Calculated properties

Compound; Symmetry; System; Theory; Result
LaAl4; I4/mmm; neutral B interstitial, 25-atom cell; BEEF-vdW; near-Fermi-level density of states (DOS, window half-width ≈ 0.4 eV) 0.462 states/eV per atom
orthorhombic RbLiO (rubidium lithium oxide); Pnma, orthorhombic; As on the O site, sublattice concentration 1/8; SCAN+rVV10; "total spin magnetic moment of the cell 1 Bohr magnetons; largest single-site spin moment (m_max) 0.334 Bohr magnetons"